In experiments on Al0.5In0.5N (alloy, wurtzite, P63mc), the optical gap is 2.56 eV (film, sputtered on sapphire, degenerate n-type 10^20-10^21 cm-3, Burstein-Moss shifted). Within DFT (PBE), a neutral N vacancy (site 4 of 6) in InAlN2 [P3m1] (36-atom cell) is found to have a calculated largest E$_g$ near the Fermi energy of 0.859 eV and a calculated gap between the highest occupied and lowest unoccupied levels of 0.000 eV.

Within HSE06@PBE, ordered BaI$_{0.25}$Cl$_{1.75}$ [Pm] is found to have a calculated largest E$_g$ near the Fermi energy of 5.191 eV and a calculated gap between the highest occupied and lowest unoccupied levels of 5.191 eV.

A neutral Si vacancy (site 1 of 3) in Ge3Si3N8 [Pm] (28-atom cell) was studied in mBJ (remark: doubtful), where its calculated largest E$_g$ near the Fermi energy equals 1.882 eV.

Within HSEsol, Al$_2$In$_3$AsP$_4$ [P1] is found to have a calculated largest E$_g$ near the Fermi energy of 1.823 eV and a calculated gap between the highest occupied and lowest unoccupied levels of 1.823 eV.

Within PBE+D3(BJ), a neutral Br interstitial in Sr2H2ClBr [P4mm] (24-atom cell) is found to have a calculated largest E$_g$ near the Fermi energy of 3.023 eV and a calculated gap between the highest occupied and lowest unoccupied levels of 0.000 eV.

The neutral In vacancy (V$_{\mathrm{In}}$) (site 4 of 5) in AlIn$_5$P$_2$As$_4$ [Pm] (24-atom cell) was studied in r2SCAN+D3(BJ), where its calculated largest E$_g$ near the Fermi energy equals 0.508 eV and its calculated gap between the highest occupied and lowest unoccupied levels equals 0.000 eV.

Within DFT (PBE), GeSi2 [Imm2] (remark: doubtful: the k-points may have missed a band edge, or a crossing of bands) is found to have a calculated largest E$_g$ near the Fermi energy of 0.622 eV and a calculated gap between the highest occupied and lowest unoccupied levels of 0.622 eV.

Ga-site Si (Si$_{\mathrm{Ga}}$) in AlGaS$_3$ [R$\bar{3}$] (12.5% Si) was studied in HSE06 hybrid DFT, where its calculated largest E$_g$ near the Fermi energy equals 1.911 eV, its calculated gap between the highest occupied and lowest unoccupied levels equals 0.186 eV and its largest on-site spin moment equals 0.197 μ_B.

Within HSEsol, the neutral O vacancy (V$_{\mathrm{O}}$) in CaKCO$_3$F [P$\bar{6}$m2] (28-atom cell) is found to have a calculated largest E$_g$ near the Fermi energy of 4.493 eV and a calculated gap between the highest occupied and lowest unoccupied levels of 4.493 eV.

Within DFT (PBEsol), the neutral Si vacancy (V$_{\mathrm{Si}}$) (site 2 of 2) in Ge$_2$SiN$_4$ [Pm] (42-atom cell) is found to have a calculated largest E$_g$ near the Fermi energy of 2.200 eV and a calculated gap between the highest occupied and lowest unoccupied levels of 0.000 eV.

SnC [P6$_3$mc] was studied in HSE06@PBE, where its calculated largest E$_g$ near the Fermi energy equals 1.632 eV and its calculated gap between the highest occupied and lowest unoccupied levels equals 1.632 eV.

A neutral Se self-interstitial (Se$_{\mathrm{i}}$) in HfSSe [P3m1] (under +1.5% of biaxial strain in the (0001) plane, 27-atom cell) was studied in PBE+D3(BJ), where its calculated largest E$_g$ near the Fermi energy equals 0.814 eV and its calculated gap between the highest occupied and lowest unoccupied levels equals 0.814 eV.

Experiment gives In0.5Ga1.5O3 (alloy) a band gap of 4.55 eV (film). Within HSE06@PBE, ordered In$_{0.5}$Ga$_{1.5}$O$_3$ [Cm] is found to have a calculated largest E$_g$ near the Fermi energy of 3.205 eV and a calculated gap between the highest occupied and lowest unoccupied levels of 3.205 eV.

The neutral O vacancy (V$_{\mathrm{O}}$) (site 2 of 4) in Sn$_3$HfO$_8$ [Pmmm] (24-atom cell) was studied in DFT (PBEsol), where its calculated largest E$_g$ near the Fermi energy equals 0.873 eV and its calculated gap between the highest occupied and lowest unoccupied levels equals 0.873 eV.

Within DFT-LDA, neutral In on the Ga site (In$_{\mathrm{Ga}}$) (site 1 of 2) in AlGa$_2$In$_2$P$_5$ [Cm] (30-atom cell) is found to have a calculated largest E$_g$ near the Fermi energy of 0.893 eV and a calculated gap between the highest occupied and lowest unoccupied levels of 0.893 eV.

Within PBE0, Se substituting for S in SrSO3 [P21/m] (1 in 6) is found to have a calculated largest E$_g$ near the Fermi energy of 6.325 eV and a calculated gap between the highest occupied and lowest unoccupied levels of 6.325 eV.